Simulation summary

Within r2SCAN+rVV10, a P4mm PbTiO3(001) slab between two SrO-terminated SrVO3(001) electrodes held at the same potential (17 cation planes thick, ending in TiO2, cubic perovskite SrVO3 strained to fit the film, abrupt single-domain model, planes counted from the interface that the polarization points away from) (remark: not checked against measurements) is found to have a density of states at the Fermi level in cation plane 13 of 0.33 per eV per cation, a density of states at the Fermi level in cation plane 14 of 0.0052 per eV per cation, a density of states at the Fermi level in cation plane 15 of 0.61 per eV per cation, a density of states at the Fermi level in cation plane 16 of 0.0075 per eV per cation and a density of states at the Fermi level in cation plane 17 of 0.64 per eV per cation.
the gas-phase reaction WCl4 + H2 → WHCl3 + HCl was studied in PBE0-D3(BJ) (remark: not checked against measurements; oxidative addition wasn't searched), where its activation enthalpy at 298 K (one step, from separated reactants) equals 106.8 kJ/mol and its activation entropy at 298 K and 1 bar (one step, from separated reactants) equals -101 J/(mol K).
Within RPBE-D3//r2SCAN+rVV10, Te(tBu)2 adsorbed on hydroxylated α-Al2O3(0001), with 15.3 bridging OH per nm² (molecular adsorption, coverage 0.73 nm⁻²) (remark: not checked against measurements) is found to have an adsorption energy (negative if bound) of -0.88 eV.
the P + Zr system (two neutral atoms in free space) (spin-polarized (unrestricted), lowest state found) was studied in scalar-relativistic r2SCAN, where its net number of unpaired spins (0.5 Å apart) equals 1, its net number of unpaired spins (0.6 Å apart) equals 1, its net number of unpaired spins (0.7 Å apart) equals 1, its net number of unpaired spins (0.8 Å apart) equals 1, its net number of unpaired spins (0.9 Å apart) equals 1 and its net number of unpaired spins (1 Å apart) equals 3.
Within LC-ωPBE + transition-state theory with a kT/h prefactor, an unsaturated bond on a Si atom bonded to three other Si atoms, close to the interface of HfO2 on Si(001) (0.7 Å into the Si from interface 2, the lower (001) face of Si against HfO2, total charge 0, reaction: Si• + HCl → Si-Cl + H) (remark: one path at one site in one model; the bonds that change differ from those named; the released atom ends up bonded, not free; an end point may not be fully relaxed; the products have a lower arrangement; not checked against measurements) is found to have a log10 of the zero-point-corrected reverse rate per second (at 125 °C) of -2.1 and a log10 of the zero-point-corrected reverse rate per second (at 400 °C) of 4.3.
H_i defect in amorphous Ga-Zn oxide, cation ratio Ga:Zn = 1:2 (S3 (156-atom structural model)) was studied in HSE06 + transition-state theory with r2SCAN prefactors (remark: a learned potential made the glass; the activation energy is too high, to judge by measurements), where its activation energy of the defect's diffusivity (charge +1, 100 to 400 °C) equals 1.35 eV and its log10 of the diffusivity's Arrhenius prefactor in cm²/s (charge +1, 100 to 400 °C) equals -0.6.
Within RPA@PBEsol//r2SCAN+rVV10, H2S adsorbed on a free monolayer of h-BN (coverage 0.74 per nm², intact) (remark: not checked against measurements) is found to have an adsorption energy (negative if bound) of -0.12 eV.
an unsupported (110) nanosheet comprising 12 cationic layers of c-HfO2 (Fm-3m) (adsorbate-free, no symmetry breaking allowed) was studied in r2SCAN+rVV10 (remark: not checked against measurements; keeps its phase only while its symmetry is held), where its mean cation Bader charge in cation layer 1 (counted from the surface, mean of both faces) equals 2.60 e, its mean cation Bader charge in cation layer 2 (counted from the surface, mean of both faces) equals 2.68 e, its mean cation Bader charge in cation layer 3 (counted from the surface, mean of both faces) equals 2.69 e, its mean cation Bader charge in cation layer 4 (counted from the surface, mean of both faces) equals 2.70 e, its mean cation Bader charge in cation layer 5 (counted from the surface, mean of both faces) equals 2.70 e and its mean cation Bader charge in cation layer 6 (counted from the surface, mean of both faces) equals 2.70 e.
wurtzite AlN with 16.7% In on the cation sublattice (stress-free, Al40In8N48 SQS supercell, one configuration) was studied in r2SCAN+rVV10 (remark: not checked against measurements), where its lattice constant a equals 3.172 Å and its lattice constant c equals 5.101 Å.
Within HSE06 on r2SCAN geometries, a Zn atom (bonded to 5 O; 2.48 Å from the defect) at interstitial H (charge -1; as a hydroxyl; nearest metals Zn at 2.5 Å, Zn at 2.6 Å, Ga at 2.7 Å, In at 2.8 Å and Ga at 3.0 Å) in amorphous phase of In-Ga-Zn-O with 2:1:1 cation stoichiometry (remark: such values missed their lab check; a learned potential made the glass; the structure isn't a minimum in HSE06; metals trap two of the electrons, and in HSE06 such forms are almost never as stable as charge +1; includes a lasting rearrangement of the glass) is found to have a quadrupole coupling C_Q of ⁶⁷Zn of -26.0 MHz.
a substitutional nitrogen impurity (N_O) in amorphous In-Ga-Zn-O of composition In:Ga:Zn = 2:1:3 (O site originally coordinated by Ga (1.87 Å) and three Zn (1.97, 2.02 and 2.20 Å)) was studied in HSE06 (relaxed in HSE06) (remark: a learned potential made the glass; not checked against measurements, and a related check on crystals missed; one site in one model), where its effective correlation energy U equals -0.04 eV.
the gas-phase reaction Hf(CH3O)(MeCp)2(CH3) + HOSiH2OSiH2OH → Hf(OSiH2OSiH2OH)(CH3O)(MeCp)2 + CH4 (second reactant: a molecular model of a pair of neighbouring silanols; surface modeled: silica) was studied in transition-state theory with Eckart tunneling on ωB97M-V//ωB97X-D3(BJ) (remark: not checked against measurements; a proton relay through the neighboring OH wasn't searched, and can be far lower), where its log10 of the rate constant in cm³ molecule⁻¹ s⁻¹ (100 °C, high-pressure limit) equals -19.4, its log10 of the rate constant in cm³ molecule⁻¹ s⁻¹ (200 °C, high-pressure limit) equals -19.2, its log10 of the rate constant in cm³ molecule⁻¹ s⁻¹ (300 °C, high-pressure limit) equals -19.1 and its log10 of the rate constant in cm³ molecule⁻¹ s⁻¹ (400 °C, high-pressure limit) equals -18.9.
the Σ9 (221)[1-10] symmetric tilt grain boundary in rock-salt TaC was studied in RPBE (remark: not checked against measurements), where its grain boundary energy equals 2.191 J/m².
The reaction O-ZrCl3* + H2O → O-ZrCl2(OH)* + HCl (co-reactant's ligand exchange; following O-H* + ZrCl4 → O-ZrCl3* + HCl; the grafted Zr is bonded to one O and one OH of the surface) on amorphous InGaZnO4 with 6.9 OH/nm² (A = 1.16 nm² per surface cell) was studied in transition-state theory on HSE06-D3(BJ)//r2SCAN+rVV10 (remark: r2SCAN+rVV10 missed its lab check on barriers; a higher saddle may lie on the way; one patch of a glass that a learned potential made; other bonds change too; the products lie above the transition state; the reference surface relaxed to a lower form), where its log10 of the rate of crossing the barrier in s⁻¹ (from the gas at 1 Torr, per free site, 200 °C) equals 0.4, its log10 of the rate of crossing the barrier in s⁻¹ (from the gas at 1 Torr, per free site, 300 °C) equals 0.9, its log10 of the rate of crossing the barrier in s⁻¹ (from the gas at 1 Torr, per free site, 400 °C) equals 1.3, its log10 of the rate constant of crossing the barrier in s⁻¹ (from the adsorbed state, 100 °C) equals -1.6, its log10 of the rate constant of crossing the barrier in s⁻¹ (from the adsorbed state, 200 °C) equals 1.6 and its log10 of the rate constant of crossing the barrier in s⁻¹ (from the adsorbed state, 300 °C) equals 3.7.
Within r2SCAN+rVV10, the etch step (*Si)3Si(CH3) + HF(g) → (*Si)3SiF + CH4(g) (HF replacing CH3) on slab of Si(111) in which every first-layer atom is bonded to one CH3 (simulation cell of 1.15 nm²) is found to have a Si-F distance at the transition state (a bond that the reaction forms) of 2.35 Å, a C-H distance at the transition state (a bond that the reaction forms) of 1.22 Å, a F-H distance at the transition state (a bond that the reaction breaks) of 1.34 Å, a Si-C distance at the transition state (a bond that the reaction breaks) of 2.29 Å and a lower bound on the transition state's imaginary frequency of 537 cm-1.
Within r2SCAN molecular dynamics, the recoil ejection of GeH2 from the surface of hydrogen-terminated Si0.5Ge0.5 (100)-(2×1) with singly capped dimer atoms, modified by adding 4.9 × 10¹⁴ cm⁻² of HCl (kick along the outward normal to the group GeH2 as a whole, which has 1 Ge-Si and 1 Ge-Ge bonds to the surface and whose Ge lies 3.36 Å below the highest atom, 1.22 nm² cell at 0 K, one trajectory after a recoil of 5.831 eV) is found to have a gain in potential energy (at 13.99 fs) of 0.82 eV, a gain in potential energy (at 29.39 fs) of 2.20 eV, a gain in potential energy (at 49.19 fs) of 3.51 eV, a gain in potential energy (at 77.79 fs) of 4.40 eV, a gain in potential energy (at 123.2 fs) of 4.65 eV and a gain in potential energy (at 180.55 fs) of 4.56 eV.